amorphous HfO2 with 6.7 OH per 100 Å² of surface, HfCl4 adsorbed on a full inhibitor layer of acetylacetone (enol) (bound by Hacac + OH* → C5H7O2* + H2O; 3.3 per nm²), lateral cell area: 1.19 nm² by transition-state theory on r2SCAN+rVV10 (remark: not checked against measurements; one patch of a glass that a learned potential made; the adsorbed precursor has a lower state, perhaps behind a barrier; with estimated vibrations) -> Arrhenius activation energy for molecular desorption (250 °C) 0.58 eV, log10 of the attempt frequency for molecular desorption in s⁻¹ at 250 °C 18.2, 150 °C rate constant for desorption as the intact molecule, as log10(k/s⁻¹) 11.3, 250 °C rate constant for desorption as the intact molecule, as log10(k/s⁻¹) 12.6
clean Ru(0001) surface, bis(cyclopentadienyl)cobalt adsorbed on a full inhibitor layer of bis(dimethylamino)dimethylsilane (bound by SiMe2(NMe2)2 → SiC6H17N2* + ½ H2; 1.9 per nm²), less one molecule per cell,, lateral cell area: 1.57 nm² by transition-state theory on r2SCAN+rVV10 (remark: not checked against measurements; with estimated vibrations) -> Arrhenius activation energy for molecular desorption (250 °C) 1.47 eV, log10 of the attempt frequency for molecular desorption in s⁻¹ at 250 °C 17.8, 150 °C rate constant for desorption as the intact molecule, as log10(k/s⁻¹) 0.2, 250 °C rate constant for desorption as the intact molecule, as log10(k/s⁻¹) 3.6, 350 °C rate constant for desorption as the intact molecule, as log10(k/s⁻¹) 5.9
amorphous SiO2 with 4.1 OH per nm², MoCl5 adsorbed on a full inhibitor layer of (dimethylamino)dimethyl(octyl)silane (bound by SiMe2(nOct)(NMe2) + H* → SiC10H23* + C2H7N; 2.8 per nm²), 1.45 nm² cell by transition-state theory on rev-vdW-DF2//r2SCAN+rVV10 (remark: not checked against measurements; one patch of a glass that a learned potential made; the slab has a lower form; with estimated vibrations) -> Arrhenius activation energy for molecular desorption (400 °C) 0.65 eV, 250 °C rate constant for desorption as the intact molecule, as log10(k/s⁻¹) 10.2, 400 °C rate constant for desorption as the intact molecule, as log10(k/s⁻¹) 11.6, 550 °C rate constant for desorption as the intact molecule, as log10(k/s⁻¹) 12.5
W(110), with half a layer of O in threefold hollows (2×1), HfCl4 adsorbed on a full inhibitor layer of aniline (bound by aniline → C6H6N* + ½ H2; 3.5 per nm²), less one molecule per cell,, 1.70 nm² cell by transition-state theory on r2SCAN+rVV10 (remark: not checked against measurements; the inhibitors move aside, over an unknown barrier; with estimated vibrations) -> Arrhenius activation energy for molecular desorption (250 °C) 0.79 eV, log10 of the attempt frequency for molecular desorption in s⁻¹ at 250 °C 17.2, 150 °C rate constant for desorption as the intact molecule, as log10(k/s⁻¹) 7.8, 250 °C rate constant for desorption as the intact molecule, as log10(k/s⁻¹) 9.6, 350 °C rate constant for desorption as the intact molecule, as log10(k/s⁻¹) 10.8
clean TiN(100) surface, Mo(CO)6 adsorbed on a full inhibitor layer of 3-hexyne (bound by hexyne → C6H9* + ½ H2; 2.8 per nm²), lateral cell area: 1.78 nm² by transition-state theory on optB88-vdW//r2SCAN+rVV10 (remark: not checked against measurements; its electronic state is in doubt; with estimated vibrations) -> Arrhenius activation energy for molecular desorption (250 °C) 0.52 eV, 150 °C rate constant for desorption as the intact molecule, as log10(k/s⁻¹) 10.2, 250 °C rate constant for desorption as the intact molecule, as log10(k/s⁻¹) 11.4, 350 °C rate constant for desorption as the intact molecule, as log10(k/s⁻¹) 12.2
clean Cu(111) surface, tris(acetylacetonato)rhodium adsorbed, lateral cell area: 1.48 nm² by transition-state theory on r2SCAN+rVV10 (remark: a lower, reacted state exists) -> Arrhenius activation energy for molecular desorption (250 °C) 0.91 eV, log10 of the attempt frequency for molecular desorption in s⁻¹ at 250 °C 19.3, 150 °C rate constant for desorption as the intact molecule, as log10(k/s⁻¹) 8.5, 250 °C rate constant for desorption as the intact molecule, as log10(k/s⁻¹) 10.5, 350 °C rate constant for desorption as the intact molecule, as log10(k/s⁻¹) 11.9, 450 °C rate constant for desorption as the intact molecule, as log10(k/s⁻¹) 12.9
amorphous Ta2O5 with 4.7 OH per 100 Å² of surface, H2O adsorbed on a full inhibitor layer of ethanol (bound by EtOH + OH* → C2H5O* + H2O; 4.7 per nm²), lateral cell area: 1.27 nm² by transition-state theory on HSE06-D3(BJ)//r2SCAN+rVV10 (remark: r2SCAN+rVV10 missed its lab check on layers' densities and losses; one patch of a glass that a learned potential made; the slab has a lower form) -> Arrhenius activation energy for molecular desorption (250 °C) 0.43 eV, 150 °C rate constant for desorption as the intact molecule, as log10(k/s⁻¹) 11.2, 250 °C rate constant for desorption as the intact molecule, as log10(k/s⁻¹) 12.2, 350 °C rate constant for desorption as the intact molecule, as log10(k/s⁻¹) 12.9